{"formula": "freestanding HfO2 membrane with (001) faces and 4 cation layers, derived from the tetragonal P42/nmc polymorph", "case": "bare slab, Miller indices for a 3.6 × 3.6 × 5.2 Å cell", "xc": "HSE06 on r²SCAN+rVV10 geometries", "remark": "not checked against measurements", "bulk energy difference ΔE, parent phase minus monoclinic (P21/c) phase [meV per cation]": 154.7}
{"formula": "freestanding (100)-oriented ZrO2 thin film 6 cation layers thick, cut from the ferroelectric orthorhombic Pca2_1 phase", "case": "polarization axis c, lattice free to relax in plane, areas based on the as-cleaved geometry, adsorbate-free", "xc": "r²SCAN on r²SCAN+rVV10 geometries", "remark": "not checked against measurements", "bulk energy difference ΔE, parent phase minus monoclinic (P21/c) phase [meV per cation]": 50.0}
{"formula": "freestanding (101)-oriented Hf0.5Zr0.5O2 thin film 8 cation layers thick, cut from the ferroelectric orthorhombic Pca2_1 phase", "case": "polar axis: c, cation order: alternating Hf/Zr planes, in-plane lattice: relaxed, areas: as cut, adsorbates: none, face labels: by as-cut polarization", "xc": "one-shot HSE06 on r²SCAN+rVV10 orbitals and geometries", "remark": "not checked against measurements", "bulk energy difference ΔE, parent phase minus monoclinic (P21/c) phase [meV per cation]": 66.1}